Relaxed structures from a DFT study of N on Se's site in MgZn7Se8 (F-43m)

They can include metastable forms and reference structures, such as a clean host or a free molecule. Learned potentials proposed many of the starting structures, and made any amorphous part.

A periodic cell (Mg8NSe63Zn56, atomic moments summing to 0.7 μB), relaxed in r2SCAN:
128
Lattice="-11.4043 0 11.4043 0 11.4043 11.4043 -11.4043 11.4043 0" pbc="T T T"
Mg -5.7 5.703 0.001
Zn -11.426 8.573 2.863
Zn -14.241 11.389 2.86
Se -4.267 4.276 4.263
Se -7.129 7.138 4.263
Se -9.99 9.999 4.264
Se -12.811 12.824 4.263
Zn -2.824 2.864 5.677
Zn -5.685 5.722 5.677
Zn -8.547 8.589 5.674
Zn -11.428 11.386 5.703
Se -7.122 4.287 7.115
Se -4.269 7.137 7.121
Se -9.95 7.184 7.138
Se -12.847 9.964 7.148
Se -9.983 12.829 7.113
Se -15.632 12.863 7.141
Se -7.157 9.96 7.154
Se -12.853 15.654 7.155
Zn -5.668 2.869 8.513
Zn -8.544 5.746 8.51
Zn -2.833 5.721 8.541
Zn -5.69 8.575 8.541
Zn -8.56 11.415 8.543
Zn -11.399 14.253 8.543
Zn -11.412 8.549 8.566
Zn -14.263 11.406 8.565
Zn -5.698 14.252 8.557
Zn -8.562 17.116 8.558
Se -10.016 4.301 9.939
Se -7.151 7.163 9.938
Se -9.944 9.946 9.942
Se -18.51 12.796 9.943
Se -12.862 12.865 9.944
Se -15.644 15.66 9.937
Se -12.835 7.112 9.992
Se -15.695 9.976 9.988
Se -4.266 9.986 9.978
Se -7.131 12.826 9.98
Se -9.985 15.679 9.978
Se -12.823 18.545 9.979
Zn -8.29 3.12 11.091
Zn -14.217 2.848 11.414
Zn -14.266 8.546 11.412
Zn -19.965 8.59 11.413
Zn -8.553 8.559 11.397
Zn -2.814 8.596 11.404
Mg -11.405 11.402 11.401
Zn -5.696 11.412 11.407
Zn -14.25 14.261 11.396
Zn -8.555 14.258 11.401
Mg -17.082 17.13 11.409
Zn -11.399 17.118 11.406
Zn -11.443 5.694 11.459
Zn -17.112 11.371 11.456
Mg -22.604 11.604 11.654
Se -9.982 7.134 12.825
Se -7.131 9.976 12.827
Se -15.672 12.828 12.825
Se -4.264 12.824 12.834
Se -12.832 15.683 12.826
Se -9.986 18.546 12.835
Se -12.819 21.397 12.847
Se -12.757 4.19 12.871
Se -15.651 7.158 12.876
Se -12.865 9.943 12.857
Se -18.616 10.053 12.865
Se -9.949 12.862 12.859
Se -18.572 15.639 12.869
Se -7.165 15.646 12.863
Se -15.628 18.588 12.859
N -21.627 12.583 13.151
Zn -20.24 11.616 14.119
Zn -22.595 13.965 14.118
Zn -14.211 5.669 14.232
Zn -17.141 8.601 14.232
Zn -5.697 14.254 14.246
Zn -8.559 17.117 14.245
Zn -8.602 5.703 14.267
Zn -11.412 8.556 14.256
Zn -5.71 8.552 14.254
Zn -14.252 11.4 14.255
Zn -8.557 11.406 14.251
Zn -17.106 14.21 14.269
Zn -11.406 14.258 14.25
Zn -14.26 17.106 14.254
Se -12.855 7.152 15.646
Se -15.653 9.953 15.644
Se -18.631 12.843 15.586
Se -7.161 12.862 15.644
Se -21.371 15.579 15.584
Se -9.948 15.65 15.644
Se -15.656 21.34 15.649
Se -9.978 9.974 15.676
Se -12.832 12.833 15.676
Se -15.696 15.67 15.672
Se -18.546 18.516 15.672
Se -12.874 18.56 15.652
Zn -8.566 8.541 17.106
Zn -14.247 8.562 17.094
Mg -17.132 11.428 17.072
Zn -11.412 11.399 17.096
Mg -5.708 11.399 17.105
Zn -14.269 14.248 17.107
Zn -19.953 14.263 17.082
Zn -8.553 14.259 17.094
Mg -22.786 17.075 17.071
Zn -17.12 17.098 17.112
Mg -11.411 17.102 17.107
Zn -14.269 19.951 17.114
Se -12.827 9.982 18.536
Se -9.981 12.828 18.517
Se -18.542 15.673 18.54
Se -15.694 18.522 18.542
Se -15.643 12.847 18.574
Se -12.873 15.638 18.568
Se -21.369 18.568 18.571
Se -18.576 21.341 18.565
Zn -8.6 11.37 19.938
Zn -11.443 14.209 19.941
Zn -11.394 8.597 19.989
Zn -14.214 11.419 19.992
Zn -14.266 17.097 19.968
Zn -17.123 19.952 19.969
Se -12.789 12.825 21.423
Se -15.64 15.631 21.364
Se -18.58 18.571 21.366
Se -21.384 21.422 21.417

A periodic cell (Mg4NSe31Zn28, charge +1), relaxed in HSE06 with forces of up to 0.14 eV/Å left:
64
Lattice="0 11.4043 0 -11.4043 0 0 0 0 11.4043" pbc="T T T"
Mg -5.67 5.708 0
Zn -0.02 5.679 0.087
Mg -11.216 0.055 0.481
Se -1.638 9.969 1.35
Se -4.259 1.463 1.385
Se -9.994 7.182 1.427
Se -7.091 10.014 1.382
Se -1.255 4.109 1.506
Se -7.173 4.257 1.467
Se -4.219 7.11 1.479
N -10.316 0.663 2.25
Zn -8.372 0.338 2.545
Zn -0.152 8.638 2.701
Zn -5.619 2.883 2.834
Zn -8.678 5.672 2.836
Zn -2.706 5.653 2.819
Zn -5.678 8.566 2.833
Zn -11.226 2.336 2.916
Zn -2.944 11.383 2.853
Se -10.353 10.639 3.63
Se -7.093 1.514 4.217
Se -9.98 4.105 4.172
Se -4.248 4.344 4.249
Se -7.151 7.097 4.21
Se -1.378 7.184 4.235
Se -1.64 1.472 4.308
Se -4.265 9.909 4.284
Mg -11.377 5.625 5.635
Mg -5.669 0.026 5.689
Zn -0.152 0.121 5.66
Zn -8.529 2.869 5.694
Zn -5.683 5.711 5.681
Zn -2.814 8.531 5.711
Zn -2.926 2.94 5.764
Zn -8.239 8.23 6.005
Se -9.988 1.422 7.072
Se -7.105 4.288 7.127
Se -4.266 7.13 7.121
Se -1.374 9.977 7.119
Se -4.206 1.432 7.206
Se -1.426 4.252 7.178
Se -10.012 7.148 7.172
Se -7.168 10.009 7.162
Zn -5.652 2.858 8.54
Zn -8.546 5.717 8.541
Zn -5.687 8.568 8.536
Zn -2.718 0.029 8.617
Zn -0.015 2.781 8.553
Zn -2.842 5.693 8.561
Zn -8.675 11.39 8.561
Zn -0.002 8.614 8.652
Se -7.118 1.383 9.927
Se -10.012 4.309 9.943
Se -7.139 7.161 9.941
Se -4.261 9.996 9.913
Se -4.21 4.227 9.976
Se -1.406 7.096 9.989
Se -1.271 1.378 10.101
Se -9.998 10.036 10.085
Zn -8.221 3.182 11.03
Zn -2.928 8.497 11.327
Zn -5.634 0.001 11.383
Zn -2.741 2.851 11.403
Zn -8.542 8.566 11.384

A periodic cell (Mg4NSe31Zn28, net moment 1 μB), relaxed in HSE06 with forces of up to 0.11 eV/Å left:
64
Lattice="0 11.4043 0 -11.4043 0 0 0 0 11.4043" pbc="T T T"
Zn -2.801 2.847 0.004
Mg -5.666 5.733 0.019
Zn -8.547 8.589 0.005
Zn -2.812 8.578 0.014
Zn -0.017 5.696 0.064
Zn -5.698 11.373 0.058
Mg -11.19 0.205 0.246
Se -4.244 1.416 1.423
Se -9.975 7.152 1.426
Se -1.393 9.996 1.43
Se -7.148 4.245 1.472
Se -1.342 4.187 1.465
Se -4.216 7.176 1.474
Se -7.204 10.046 1.466
N -10.223 1.168 1.756
Zn -8.826 0.2 2.718
Zn -11.19 2.549 2.729
Zn -2.801 5.66 2.832
Zn -5.734 8.587 2.838
Zn -5.686 2.792 2.862
Zn -8.602 5.706 2.861
Zn -0.016 8.57 2.864
Zn -2.826 11.371 2.862
Se -7.214 1.422 4.189
Se -9.969 4.177 4.184
Se -1.403 1.41 4.266
Se -4.275 4.267 4.256
Se -7.132 7.119 4.258
Se -1.448 7.142 4.252
Se -4.251 9.941 4.252
Se -9.972 9.993 4.257
Mg -5.721 0.014 5.673
Zn -8.54 2.852 5.672
Zn -2.822 2.851 5.684
Mg -11.373 5.671 5.67
Zn -5.696 5.699 5.693
Zn -2.848 8.541 5.709
Zn -8.548 8.57 5.683
Zn -0.016 11.369 5.701
Se -9.97 1.419 7.103
Se -4.213 1.435 7.145
Se -7.125 4.269 7.126
Se -4.272 7.121 7.134
Se -9.961 7.179 7.148
Se -1.433 4.247 7.159
Se -7.149 9.954 7.155
Se -1.426 9.967 7.155
Zn -5.654 2.849 8.521
Zn -0.017 2.795 8.535
Zn -8.548 5.74 8.522
Zn -8.599 11.369 8.535
Zn -2.815 0.003 8.602
Zn -2.839 5.695 8.565
Zn -11.392 8.579 8.603
Zn -5.697 8.552 8.561
Se -7.097 1.388 9.943
Se -10.007 4.299 9.945
Se -1.373 1.413 10.018
Se -4.235 4.239 9.969
Se -1.408 7.114 9.997
Se -7.157 7.16 9.964
Se -9.981 10.017 10.022
Se -4.275 9.981 9.996
Zn -8.261 3.132 11.087

A periodic cell (Mg4NSe31Zn28, charge -1), relaxed in HSE06 with forces of up to 0.12 eV/Å left:
64
Lattice="0 11.4043 0 -11.4043 0 0 0 0 11.4043" pbc="T T T"
Zn -2.812 2.839 0.006
Zn -11.397 5.664 0.006
Mg -5.722 5.674 0.026
Zn -8.557 8.583 0.009
Zn -2.81 8.583 0.017
Zn -5.725 11.4 0.001
Mg -11.12 0.274 0.266
Zn -8.825 2.588 0.318
N -9.96 1.437 1.438
Se -4.269 1.422 1.426
Se -7.211 4.183 1.441
Se -1.346 4.201 1.448
Se -9.971 7.124 1.429
Se -7.186 10.046 1.446
Se -1.374 10.02 1.406
Se -4.229 7.166 1.458
Zn -8.797 0.328 2.565
Zn -11.083 2.558 2.585
Zn -2.803 5.666 2.827
Zn -11.395 8.588 2.848
Zn -5.728 8.589 2.835
Zn -2.805 11.401 2.844
Zn -5.721 2.845 2.855
Zn -8.548 5.669 2.857
Se -7.212 1.431 4.185
Se -1.347 1.45 4.205
Se -9.964 4.176 4.183
Se -1.436 7.16 4.233
Se -4.231 9.956 4.237
Se -9.937 10.055 4.197
Se -4.259 4.267 4.269
Se -7.127 7.133 4.273
Mg -5.717 0.02 5.674
Zn -8.549 2.847 5.674
Zn -2.801 2.827 5.674
Mg -11.37 5.674 5.671
Zn -5.699 5.688 5.701
Zn -2.84 8.549 5.698
Zn -8.571 8.594 5.668
Zn -11.393 11.398 5.666
Se -9.969 1.42 7.126
Se -7.127 4.265 7.135
Se -4.266 7.123 7.128
Se -1.408 9.984 7.123
Se -4.227 1.454 7.163
Se -1.43 4.238 7.16
Se -9.938 7.166 7.163
Se -7.156 9.957 7.157
Zn -2.81 0.007 8.586
Zn -11.39 2.836 8.587
Zn -5.728 2.818 8.595
Zn -8.569 5.669 8.593
Zn -2.84 5.686 8.563
Zn -11.384 8.582 8.589
Zn -5.705 8.551 8.558
Zn -8.55 11.401 8.589
Se -7.186 1.44 10.046
Se -1.38 1.412 10.016
Se -9.946 4.206 10.047
Se -4.239 4.231 9.961
Se -1.408 7.125 9.985
Se -7.162 7.159 9.961
Se -9.98 10.012 10.017
Se -4.268 9.982 9.981

A periodic cell (Mg4NSe31Zn28, net moment 1 μB), relaxed in HSE06 with forces of up to 0.25 eV/Å left:
64
Lattice="0 11.4043 0 -11.4043 0 0 0 0 11.4043" pbc="T T T"
Zn -2.815 2.838 0.004
Mg -5.72 5.672 0.017
Zn -8.554 8.578 0.003
Zn -2.812 8.58 0.016
Zn -5.729 11.397 0.001
Mg -11.131 0.263 0.257
Zn -8.817 2.569 0.317
Se -4.264 1.424 1.427
Se -7.209 4.183 1.434
Se -1.346 4.206 1.45
Se -9.969 7.128 1.426
Se -1.373 10.02 1.419
N -9.946 1.446 1.451
Se -4.229 7.163 1.459
Se -7.186 10.046 1.45
Zn -8.826 0.293 2.574
Zn -11.092 2.575 2.571
Zn -5.725 2.838 2.849
Zn -8.553 5.669 2.848
Zn -2.808 5.664 2.831
Zn -11.397 8.581 2.846
Zn -5.727 8.584 2.831
Zn -2.811 11.401 2.847
Se -7.214 1.431 4.181
Se -1.342 1.455 4.206
Se -9.96 4.18 4.182
Se -1.438 7.161 4.236
Se -9.94 10.05 4.207
Se -4.231 9.955 4.236
Se -4.264 4.267 4.269
Se -7.125 7.129 4.269
Mg -5.719 0.019 5.669
Zn -8.552 2.839 5.673
Zn -2.807 2.824 5.67
Mg -11.373 5.674 5.669
Zn -5.704 5.688 5.699
Zn -8.568 8.585 5.67
Zn -2.842 8.551 5.697
Zn -11.402 11.398 5.666
Se -9.968 1.425 7.13
Se -7.127 4.266 7.131
Se -4.266 7.127 7.128
Se -1.408 9.985 7.128
Se -4.23 1.459 7.165
Se -1.434 4.239 7.159
Se -9.934 7.163 7.165
Se -7.154 9.959 7.16
Zn -2.816 0.007 8.584
Zn -11.399 2.841 8.584
Zn -5.73 2.823 8.592
Zn -8.571 5.662 8.592
Zn -2.842 5.689 8.556
Zn -11.386 8.578 8.584
Zn -5.705 8.55 8.557
Zn -8.554 11.399 8.584
Se -1.381 1.42 10.014
Se -4.233 4.233 9.956
Se -1.409 7.128 9.986
Se -7.16 7.159 9.957
Se -9.973 10.012 10.014
Se -4.265 9.983 9.986
Se -7.187 1.448 10.05
Se -9.944 4.205 10.05
Zn -11.399 5.663 11.403

A periodic cell (Mg4NSe31Zn28, charge +2, net moment 1 μB), relaxed in HSE06 with forces of up to 0.11 eV/Å left:
64
Lattice="0 11.4043 0 -11.4043 0 0 0 0 11.4043" pbc="T T T"
Zn -0.014 5.649 0.038
Mg -5.654 5.717 0.009
Mg -11.197 0.083 0.424
Se -4.257 1.454 1.386
Se -9.94 7.126 1.372
Se -7.104 10.003 1.384
Se -1.593 9.985 1.401
Se -1.262 4.12 1.492
Se -7.157 4.244 1.467
Se -4.204 7.12 1.502
N -10.338 0.686 2.285
Zn -8.341 0.344 2.498
Zn -0.174 8.412 2.568
Zn -5.616 2.871 2.837
Zn -2.726 5.628 2.835
Zn -8.637 5.656 2.848
Zn -2.966 0.005 2.88
Zn -11.258 2.429 2.917
Zn -5.678 8.556 2.853
Se -10.543 10.713 3.514
Se -7.121 1.494 4.207
Se -9.964 4.118 4.181
Se -7.152 7.102 4.223
Se -1.387 7.18 4.239
Se -1.653 1.518 4.309
Se -4.268 4.332 4.261
Se -4.267 9.915 4.279
Mg -5.671 0.025 5.7
Zn -0.221 0.202 5.738
Zn -8.517 2.88 5.699
Mg -11.377 5.625 5.654
Zn -5.685 5.713 5.691
Zn -2.829 8.545 5.712
Zn -2.946 2.959 5.794
Zn -8.22 8.218 6.035
Se -9.974 1.419 7.068
Se -7.098 4.281 7.129
Se -4.257 7.13 7.122
Se -1.38 9.975 7.12
Se -4.202 1.426 7.217
Se -1.432 4.254 7.191
Se -10.005 7.154 7.18
Se -7.152 9.996 7.18
Zn -0.013 2.783 8.546
Zn -5.644 2.855 8.548
Zn -8.542 5.715 8.535
Zn -2.725 0.02 8.629
Zn -2.845 5.703 8.57
Zn -5.659 8.566 8.554
Zn 0.001 8.611 8.649
Zn -8.653 11.384 8.558
Se -7.115 1.38 9.93
Se -9.995 4.287 9.926
Se -7.125 7.157 9.931
Se -4.207 4.229 9.977
Se -1.404 7.109 10.003
Se -4.242 9.992 9.952
Se -1.274 1.386 10.096
Se -9.988 10.035 10.073
Zn -8.199 3.192 11.02
Zn -8.522 8.57 11.344
Zn -5.634 0.005 11.384
Zn -2.75 2.853 11.396
Zn -2.915 8.488 11.354

A periodic cell (Mg4NSe31Zn28, charge +2, net moment 1 μB), relaxed in DD-RSH-CAM with forces of up to 0.11 eV/Å left:
64
Lattice="0 11.4043 0 -11.4043 0 0 0 0 11.4043" pbc="T T T"
Mg -5.656 5.712 0.014
Zn -0.013 5.65 0.037
Mg -11.202 0.071 0.428
Se -4.258 1.452 1.386
Se -9.935 7.123 1.371
Se -7.104 10.001 1.384
Se -1.594 9.986 1.39
Se -1.255 4.114 1.493
Se -7.153 4.246 1.47
Se -4.21 7.108 1.5
N -10.347 0.679 2.272
Zn -8.33 0.361 2.481
Zn -0.166 8.423 2.566
Zn -5.612 2.871 2.843
Zn -2.715 5.63 2.84
Zn -11.26 2.437 2.905
Zn -8.638 5.654 2.852
Zn -5.676 8.555 2.852
Zn -2.964 11.402 2.878
Se -10.539 10.737 3.495
Se -7.117 1.487 4.216
Se -9.97 4.119 4.19
Se -7.159 7.108 4.22
Se -1.37 7.177 4.247
Se -1.652 1.518 4.304
Se -4.266 4.338 4.263
Se -4.273 9.918 4.29
Mg -5.671 0.023 5.702
Zn -0.211 0.212 5.742
Zn -8.512 2.882 5.703
Mg -11.378 5.621 5.656
Zn -5.69 5.719 5.687
Zn -2.823 8.543 5.711
Zn -2.949 2.958 5.795
Zn -8.244 8.238 6.017
Se -9.967 1.422 7.074
Se -7.096 4.285 7.134
Se -4.258 7.13 7.121
Se -1.371 9.975 7.117
Se -4.209 1.415 7.215
Se -1.427 4.258 7.187
Se -10.018 7.152 7.17
Se -7.157 10.007 7.169
Zn -0.015 2.781 8.549
Zn -8.547 5.72 8.532
Zn -5.664 8.57 8.544
Zn -2.717 0.018 8.63
Zn -5.647 2.849 8.553
Zn -2.848 5.702 8.571
Zn -8.655 11.382 8.565
Zn 0.001 8.61 8.654
Se -7.122 1.375 9.941
Se -10 4.288 9.925
Se -7.114 7.146 9.935
Se -4.243 9.989 9.943
Se -4.216 4.232 9.986
Se -1.406 7.106 10.004
Se -1.262 1.375 10.11
Se -9.995 10.038 10.087
Zn -8.207 3.191 11.026
Zn -8.516 8.565 11.342
Zn -2.75 2.848 11.397
Zn -2.919 8.489 11.353
Zn -5.629 11.403 11.38

A periodic cell (Mg4NSe31Zn28, charge +1), relaxed in DD-RSH-CAM with forces of up to 0.10 eV/Å left:
64
Lattice="0 11.4043 0 -11.4043 0 0 0 0 11.4043" pbc="T T T"
Zn -2.741 2.849 0.002
Mg -5.67 5.711 0.002
Zn -0.017 5.678 0.083
Mg -11.214 0.044 0.491
Se -1.644 9.964 1.343
Se -4.265 1.46 1.384
Se -9.994 7.18 1.427
Se -7.084 10.012 1.385
Se -1.245 4.103 1.508
Se -7.167 4.262 1.467
Se -4.215 7.1 1.48
N -10.309 0.662 2.236
Zn -8.362 0.346 2.535
Zn -0.142 8.643 2.701
Zn -5.616 2.886 2.838
Zn -2.698 5.646 2.823
Zn -8.676 5.671 2.838
Zn -5.677 8.56 2.832
Zn -11.224 2.337 2.902
Zn -2.942 11.383 2.852
Se -10.339 10.659 3.611
Se -7.084 1.507 4.225
Se -9.983 4.106 4.179
Se -7.159 7.101 4.206
Se -1.371 7.187 4.238
Se -1.639 1.477 4.305
Se -4.252 4.349 4.254
Se -4.272 9.911 4.287
Mg -11.381 5.625 5.639
Mg -5.666 0.025 5.695
Zn -0.141 0.12 5.65
Zn -8.524 2.866 5.698
Zn -5.692 5.716 5.679
Zn -2.817 8.532 5.712
Zn -2.93 2.94 5.765
Zn -8.269 8.267 5.971
Se -9.987 1.421 7.073
Se -7.107 4.289 7.131
Se -4.273 7.129 7.122
Se -1.366 9.977 7.112
Se -4.205 1.425 7.21
Se -1.426 4.252 7.178
Se -10.018 7.16 7.159
Se -7.176 10.016 7.156
Zn -5.655 2.851 8.546
Zn -8.558 5.721 8.536
Zn -5.693 8.572 8.531
Zn -2.707 0.025 8.621
Zn -0.015 2.778 8.557
Zn -2.846 5.696 8.56
Zn -8.675 11.392 8.565
Zn -0.004 8.614 8.655
Se -7.125 1.38 9.937
Se -10.012 4.303 9.946
Se -7.14 7.157 9.94
Se -4.261 9.995 9.907
Se -4.215 4.229 9.982
Se -1.409 7.092 9.995
Se -1.26 1.37 10.117
Se -9.998 10.035 10.093
Zn -8.234 3.171 11.047
Zn -2.935 8.492 11.322
Zn -8.536 8.564 11.389
Zn -5.63 11.401 11.378

A periodic cell (Mg4NSe31Zn28, net moment 1 μB), relaxed in DD-RSH-CAM with forces of up to 0.13 eV/Å left:
64
Lattice="0 11.4043 0 -11.4043 0 0 0 0 11.4043" pbc="T T T"
Zn -2.8 2.847 0.004
Mg -5.664 5.735 0.022
Zn -8.548 8.589 0.005
Zn -2.81 8.58 0.015
Zn -0.018 5.695 0.065
Zn -5.698 11.372 0.059
Mg -11.187 0.208 0.244
Se -4.243 1.416 1.423
Se -9.975 7.152 1.425
Se -1.383 10.006 1.421
Se -1.339 4.182 1.469
Se -7.139 4.254 1.471
Se -4.221 7.171 1.472
Se -7.208 10.048 1.47
N -10.224 1.167 1.738
Zn -8.822 0.202 2.707
Zn -11.189 2.554 2.718
Zn -2.798 5.659 2.831
Zn -5.735 8.588 2.837
Zn -5.687 2.791 2.863
Zn -8.603 5.706 2.862
Zn -0.015 8.571 2.864
Zn -2.825 11.372 2.862
Se -7.211 1.412 4.194
Se -9.978 4.18 4.188
Se -1.398 1.416 4.261
Se -4.274 4.267 4.255
Se -7.132 7.119 4.258
Se -1.442 7.135 4.258
Se -4.259 9.947 4.258
Se -9.967 9.998 4.252
Mg -5.722 0.015 5.671
Zn -8.54 2.853 5.672
Zn -2.82 2.851 5.682
Mg -11.372 5.671 5.667
Zn -5.697 5.698 5.693
Zn -2.848 8.541 5.708
Zn -8.549 8.572 5.681
Zn -0.017 11.369 5.699
Se -9.97 1.419 7.102
Se -4.218 1.426 7.136
Se -7.126 4.269 7.132
Se -4.272 7.12 7.135
Se -9.971 7.174 7.139
Se -7.142 9.961 7.148
Se -1.426 4.255 7.151
Se -1.427 9.966 7.158
Zn -5.654 2.843 8.521
Zn -0.018 2.794 8.534
Zn -8.554 5.741 8.523
Zn -8.599 11.367 8.534
Zn -2.812 0.006 8.604
Zn -2.839 5.694 8.566
Zn -11.389 8.581 8.606
Zn -5.699 8.552 8.562
Se -7.101 1.382 9.946
Se -10.012 4.295 9.949
Se -1.363 1.407 10.029
Se -4.245 4.244 9.977
Se -1.407 7.114 9.998
Se -7.152 7.15 9.972
Se -9.988 10.027 10.033
Se -4.275 9.981 9.996
Zn -8.272 3.122 11.102

A periodic cell (Mg4NSe31Zn28, charge -1), relaxed in DD-RSH-CAM:
64
Lattice="0 11.4043 0 -11.4043 0 0 0 0 11.4043" pbc="T T T"
Zn -2.809 2.841 0.009
Zn -11.398 5.663 0.006
Mg -5.723 5.67 0.022
Zn -8.553 8.584 0.011
Zn -2.806 8.586 0.02
Zn -5.728 11.4 0
Mg -11.115 0.276 0.269
Zn -8.829 2.581 0.317
N -9.965 1.429 1.431
Se -4.269 1.421 1.425
Se -7.206 4.185 1.424
Se -9.97 7.123 1.427
Se -1.363 10.029 1.407
Se -1.346 4.2 1.457
Se -4.239 7.154 1.451
Se -7.189 10.048 1.455
Zn -8.815 0.316 2.566
Zn -11.082 2.56 2.576
Zn -2.804 0.002 2.845
Zn -2.802 5.663 2.829
Zn -11.389 8.59 2.846
Zn -5.73 8.588 2.833
Zn -5.719 2.847 2.852
Zn -8.547 5.668 2.853
Se -7.21 1.422 4.185
Se -1.34 1.454 4.202
Se -9.973 4.181 4.188
Se -1.429 7.153 4.241
Se -4.239 9.962 4.242
Se -9.936 10.051 4.201
Se -4.26 4.269 4.271
Se -7.126 7.129 4.27
Mg -5.719 0.023 5.668
Zn -8.549 2.845 5.677
Zn -2.798 2.826 5.668
Mg -11.37 5.673 5.669
Zn -5.699 5.692 5.701
Zn -2.841 8.549 5.698
Zn -8.568 8.593 5.667
Zn -11.392 11.399 5.666
Se -9.97 1.421 7.128
Se -7.126 4.266 7.134
Se -4.267 7.123 7.131
Se -7.148 9.965 7.15
Se -1.409 9.98 7.125
Se -4.237 1.451 7.156
Se -1.426 4.244 7.151
Se -9.943 7.155 7.156
Zn -8.547 0.001 8.589
Zn -2.807 0.011 8.588
Zn -11.391 2.84 8.588
Zn -5.732 2.82 8.598
Zn -8.569 5.663 8.595
Zn -2.839 5.687 8.56
Zn -11.382 8.582 8.59
Zn -5.704 8.552 8.558
Se -1.37 1.409 10.026
Se -9.944 4.203 10.05
Se -4.244 4.238 9.966
Se -1.412 7.124 9.986
Se -7.154 7.15 9.967
Se -9.982 10.022 10.025
Se -4.265 9.98 9.982
Se -7.193 1.453 10.055

A periodic cell (Mg4NSe31Zn28, net moment 1 μB), relaxed in DD-RSH-CAM:
64
Lattice="0 11.4043 0 -11.4043 0 0 0 0 11.4043" pbc="T T T"
Zn -2.834 2.841 0
Mg -5.72 5.676 0.009
Zn -8.554 8.561 0.003
Zn -2.804 8.59 0.009
Zn -8.747 2.647 0.229
Mg -11.165 0.237 0.257
Se -4.273 1.418 1.423
Se -7.204 4.188 1.431
Se -1.369 4.214 1.435
Se -9.975 7.118 1.424
Se -4.236 7.159 1.438
Se -7.179 10.024 1.436
Se -1.354 10.037 1.425
N -9.866 1.525 1.515
Zn -8.755 0.203 2.611
Zn -11.213 2.621 2.616
Zn -5.709 2.843 2.848
Zn -8.55 5.68 2.848
Zn -2.822 5.674 2.839
Zn -5.723 8.57 2.841
Zn -2.831 11.396 2.849
Zn -11.394 8.567 2.851
Se -7.223 1.425 4.169
Se -1.362 1.433 4.21
Se -9.969 4.161 4.161
Se -1.433 7.148 4.246
Se -9.948 10.039 4.204
Se -4.246 9.954 4.248
Se -4.266 4.263 4.269
Se -7.132 7.125 4.271
Mg -5.726 0.016 5.667
Zn -8.556 2.837 5.681
Zn -2.814 2.832 5.679
Mg -11.374 5.664 5.662
Zn -5.704 5.688 5.699
Zn -2.843 8.546 5.706
Zn -8.563 8.581 5.676
Zn -11.394 11.395 5.676
Se -9.973 1.418 7.123
Se -1.426 4.241 7.15
Se -7.135 4.261 7.125
Se -4.273 7.119 7.126
Se -1.409 9.981 7.131
Se -4.235 1.435 7.158
Se -9.957 7.157 7.156
Se -7.152 9.965 7.151
Zn -8.55 0.001 8.576
Zn -2.801 0.005 8.596
Zn -11.39 2.842 8.574
Zn -5.726 2.829 8.577
Zn -8.565 5.669 8.579
Zn -2.84 5.691 8.553
Zn -11.386 8.59 8.597
Zn -5.7 8.552 8.552
Se -7.183 1.442 10.038
Se -1.35 1.423 10.047
Se -9.95 4.208 10.041
Se -4.247 4.241 9.956
Se -7.154 7.149 9.957
Se -1.411 7.129 9.983
Se -4.265 9.983 9.982
Se -9.974 10.045 10.053
Zn -11.397 5.674 11.402
Zn -5.719 11.4 11.402
